{"compound": "calcium lead tungsten oxide Ca2PbWO6", "space_group": "C2/m", "method": "GGA-PBEsol", "mean high-frequency relative permittivity": 6.097, "directionally averaged long-wavelength refractive index": 2.469}
{"compound": "CSi3", "space_group": "P-6m2", "system": "under biaxial strain of +0.75% in the (0001) plane", "method": "r2SCAN meta-GGA", "lattice parameter a [angstrom]": 3.447, "c lattice constant [angstrom]": 11.67, "calculated density [g cm⁻³]": 2.663, "mean nearest-neighbour (NN) spacing [angstrom]": 2.035, "shortest C–neighbor distance in the first coordination shell [angstrom]": 1.919, "longest C bond length in the first coordination shell [angstrom]": 2.067}
{"compound": "8H-zinc monosulfide", "system": "under biaxial strain of -1.2% in the (10-10) plane", "method": "GGA-PBEsol", "E_strained − E_unstrained [meV atom⁻¹]": 2.413, "average in-plane normal stress (+ tensile, − compressive) [GPa]": -1.684}
{"compound": "iron rhodium cobalt silicide FeRhCoSi", "space_group": "F-43m", "system": "+1% axial strain in the [001] direction", "method": "HSE12s", "average DOS within approximately ±0.2 eV of the Fermi level [states/eV per atom]": 0.120, "spin polarisation near the Fermi level [%]": 100, "maximum local spin moment [μB]": 3.696, "E_strained − E_unstrained [meV atom⁻¹]": 0.684, "σ_uniaxial (tensile > 0) [GPa]": 1.790}
{"compound": "CsCu2BiCl6", "space_group": "R-3", "method": "SCAN", "calculated Eg^dir [eV]": 2.150}
{"compound": "Ba6Te2S3Se", "space_group": "C2", "method": "MS0", "remark": "doubtful: it includes the strain energy of another functional's geometry", "formation energy [eV atom⁻¹]": -2.18}
{"compound": "Be3CdZn2Se6", "space_group": "P3m1", "method": "evGW0@PBEsol", "calculated band gap [eV]": 2.49}
{"compound": "strontium lead hafnium oxide SrPbHf2O6", "space_group": "Imm2", "system": "-1% axial strain in the [001] direction", "method": "HSE06 hybrid DFT", "calculated Eg^dir [eV]": 4.822}